DFT results

Q: What does r2SCAN give for TiMoAl4 [P2/c]?
A: The average volume per atom is 15.5 Å³/atom.